crystal, case, method, remark, result
amorphous indium gallium zinc oxide with an atomic ratio of In:Ga:Zn = 10:1:1, "6 Zn atoms, defect-free, quenched sample 3", HSE06 on r²SCAN geometries, such values missed their lab check; a learned potential made the glass, mean size of the quadrupole coupling C_Q of ⁶⁷Zn (over all) 16.3 MHz; mean size of the quadrupole coupling C_Q of ⁶⁷Zn (over the 3 bonded to 4 O) 19.5 MHz; mean size of the quadrupole coupling C_Q of ⁶⁷Zn (over the 3 bonded to 5 O) 13.2 MHz
low-density non-crystalline InGaZnO4 (mass density 5.53 g/cm³), "24 Zn atoms, defect-free, quenched sample 4", r²SCAN, such values missed their lab check; a learned potential made the glass, mean size of the quadrupole coupling C_Q of ⁶⁷Zn (over all) 23.3 MHz; mean size of the quadrupole coupling C_Q of ⁶⁷Zn (over the 22 bonded to 4 O) 23.8 MHz
amorphous indium gallium zinc oxide with an atomic ratio of In:Ga:Zn = 2:1:1, defect-free, LAK on r²SCAN geometries, such values missed their lab check; a learned potential made the glass, mean size of the quadrupole coupling C_Q of ⁶⁷Zn (highest of 7 quenched samples) 26.3 MHz; scatter (1σ) of the mean size of the quadrupole coupling C_Q of ⁶⁷Zn (over 7 quenched samples) 2.3 MHz; mean size of the quadrupole coupling C_Q of ⁷¹Ga (mean over 7 quenched samples) 16.0 MHz; mean size of the quadrupole coupling C_Q of ⁷¹Ga (lowest of 7 quenched samples) 14.0 MHz; mean size of the quadrupole coupling C_Q of ⁷¹Ga (highest of 7 quenched samples) 17.2 MHz; scatter (1σ) of the mean size of the quadrupole coupling C_Q of ⁷¹Ga (over 7 quenched samples) 1.1 MHz
amorphous indium gallium zinc oxide with an atomic ratio of In:Ga:Zn = 5:1:6, "36 Zn atoms, defect-free, quenched sample 3", r²SCAN, such values missed their lab check; a learned potential made the glass, mean size of the quadrupole coupling C_Q of ⁶⁷Zn (over all) 20.5 MHz; mean size of the quadrupole coupling C_Q of ⁶⁷Zn (over the 29 bonded to 4 O) 20.3 MHz; mean size of the quadrupole coupling C_Q of ⁶⁷Zn (over the 7 bonded to 5 O) 21.8 MHz
amorphous indium gallium zinc oxide with an atomic ratio of In:Ga:Zn = 4:2:3, "24 Zn atoms, defect-free, quenched sample 6", r²SCAN with semicore states, such values missed their lab check; a learned potential made the glass, mean size of the quadrupole coupling C_Q of ⁶⁷Zn (over all) 23.5 MHz; mean size of the quadrupole coupling C_Q of ⁶⁷Zn (over the 18 bonded to 4 O) 24.2 MHz; mean size of the quadrupole coupling C_Q of ⁶⁷Zn (over the 6 bonded to 5 O) 21.6 MHz
amorphous In-Ga-Zn oxide (In:Ga:Zn = 1:1:4), "48 Zn atoms, defect-free, quenched sample 4", LAK on r²SCAN geometries, such values missed their lab check; a learned potential made the glass, mean size of the quadrupole coupling C_Q of ⁶⁷Zn (over all) 21.8 MHz; mean size of the quadrupole coupling C_Q of ⁶⁷Zn (over the 42 bonded to 4 O) 21.6 MHz; mean size of the quadrupole coupling C_Q of ⁶⁷Zn (over the 6 bonded to 5 O) 23.1 MHz
amorphous indium gallium zinc oxide with an atomic ratio of In:Ga:Zn = 1:3:6, "42 Zn atoms, defect-free, quenched sample 2", r²SCAN, such values missed their lab check; a learned potential made the glass, mean size of the quadrupole coupling C_Q of ⁶⁷Zn (over all) 21.7 MHz; mean size of the quadrupole coupling C_Q of ⁶⁷Zn (over the 28 bonded to 4 O) 22.2 MHz; mean size of the quadrupole coupling C_Q of ⁶⁷Zn (over the 12 bonded to 5 O) 15.4 MHz
amorphous indium gallium zinc oxide with an atomic ratio of In:Ga:Zn = 2:1:2, "28 Zn atoms, defect-free, quenched sample 2", HSE06 on r²SCAN geometries, such values missed their lab check; a learned potential made the glass, mean size of the quadrupole coupling C_Q of ⁶⁷Zn (over all) 22.2 MHz; mean size of the quadrupole coupling C_Q of ⁶⁷Zn (over the 22 bonded to 4 O) 23.7 MHz; mean size of the quadrupole coupling C_Q of ⁶⁷Zn (over the 6 bonded to 5 O) 16.5 MHz
amorphous indium gallium zinc oxide with an atomic ratio of In:Ga:Zn = 3:1:2, "24 Zn atoms, defect-free, quenched sample 4", r²SCAN with semicore states, such values missed their lab check; a learned potential made the glass, mean size of the quadrupole coupling C_Q of ⁶⁷Zn (over all) 21.3 MHz; mean size of the quadrupole coupling C_Q of ⁶⁷Zn (over the 18 bonded to 4 O) 21.9 MHz; mean size of the quadrupole coupling C_Q of ⁶⁷Zn (over the 6 bonded to 5 O) 19.6 MHz
amorphous indium gallium zinc oxide with an atomic ratio of In:Ga:Zn = 5:1:3, "24 Zn atoms, defect-free, quenched sample 4", LAK on r²SCAN geometries, such values missed their lab check; a learned potential made the glass, mean size of the quadrupole coupling C_Q of ⁶⁷Zn (over all) 22.3 MHz; mean size of the quadrupole coupling C_Q of ⁶⁷Zn (over the 21 bonded to 4 O) 22.2 MHz; mean size of the quadrupole coupling C_Q of ⁶⁷Zn (over the 3 bonded to 5 O) 23.5 MHz
amorphous indium gallium zinc oxide with an atomic ratio of In:Ga:Zn = 1:3:2, "24 Zn atoms, defect-free, quenched sample 5", HSE06 on r²SCAN geometries, such values missed their lab check; a learned potential made the glass, mean size of the quadrupole coupling C_Q of ⁶⁷Zn (over all) 22.1 MHz; mean size of the quadrupole coupling C_Q of ⁶⁷Zn (over the 21 bonded to 4 O) 22.5 MHz; mean size of the quadrupole coupling C_Q of ⁶⁷Zn (over the 3 bonded to 5 O) 19.6 MHz
amorphous GaZnO_x (Ga/Zn = 2/1), "24 Zn atoms, defect-free, quenched sample 1", LAK on r²SCAN geometries, such values missed their lab check; a learned potential made the glass, mean size of the quadrupole coupling C_Q of ⁶⁷Zn (over all) 22.2 MHz; mean size of the quadrupole coupling C_Q of ⁶⁷Zn (over the 18 bonded to 4 O) 21.3 MHz; mean size of the quadrupole coupling C_Q of ⁶⁷Zn (over the 4 bonded to 5 O) 21.0 MHz
amorphous indium gallium zinc oxide with an atomic ratio of In:Ga:Zn = 2:2:1, "14 Zn atoms, defect-free, quenched sample 1", LAK on r²SCAN geometries, such values missed their lab check; a learned potential made the glass, mean size of the quadrupole coupling C_Q of ⁶⁷Zn (over all) 21.2 MHz; mean size of the quadrupole coupling C_Q of ⁶⁷Zn (over the 11 bonded to 4 O) 23.5 MHz; mean size of the quadrupole coupling C_Q of ⁶⁷Zn (over the 3 bonded to 5 O) 12.9 MHz
amorphous In-Zn oxide (In:Zn = 1:5), "60 Zn atoms, defect-free, quenched sample 2", r²SCAN with semicore states, such values missed their lab check; a learned potential made the glass, mean size of the quadrupole coupling C_Q of ⁶⁷Zn (over all) 20.0 MHz; mean size of the quadrupole coupling C_Q of ⁶⁷Zn (over the 47 bonded to 4 O) 20.4 MHz; mean size of the quadrupole coupling C_Q of ⁶⁷Zn (over the 12 bonded to 5 O) 16.2 MHz
amorphous InZnO_x (In/Zn = 1/1), defect-free, LAK on r²SCAN geometries, such values missed their lab check; a learned potential made the glass, mean size of the quadrupole coupling C_Q of ⁶⁷Zn (highest of 4 quenched samples) 23.0 MHz; scatter (1σ) of the mean size of the quadrupole coupling C_Q of ⁶⁷Zn (over 4 quenched samples) 1.7 MHz